Simulation summary

We ran r²SCAN on tetragonal TlLaMo<sub>2</sub>O<sub>8</sub> (No. 82) and found that its computed Kane energy of the transition across the least direct gap is 0.16 eV.